compound, space group, theory, remark, LaAu2Zn2–LaAu2Cd2 mixing energy (I4/mmm endmembers as reference) [meV atom⁻¹]
Au2CdLaZn, "F222, #22", LDA, doubtful: it includes the strain energy of another functional's geometry, 20.49